At the G₀W₀@r²SCAN (with r²SCAN's spin-orbit coupling added) level, CsInH$_4$ (space group No. 121) shows a theoretical least direct gap by G0W0 with spin-orbit coupling of 7.56 eV and a theoretical excess of the least direct gap over the band gap by G0W0 with spin-orbit coupling of 0.14 eV.

At the LDA level, AcB3S6 (space group R3) shows a depth of absorption at 30.4 nm by TDDFT of 123.8 nm, a depth of absorption at 58.4 nm by TDDFT of 8.2 nm, a reflectance at 30.4 nm by TDDFT of 0.53 %, a reflectance at 58.4 nm by TDDFT of 17.6 % and a depth of absorption at 30.4 nm over that at 58.4 nm of 15.2.

According to r²SCAN, LiMg2Ni2Sb2 (space group I-42d) has a magnetic moment of 0.0 μB/atom.

According to r²SCAN with independent particles and r²SCAN's gap, where absorption reaches 1 per μm, Ag$_2$MgGeS$_4$ (space group No. 82) has a photon energy at which absorption reaches 1 per μm of 1.86 eV.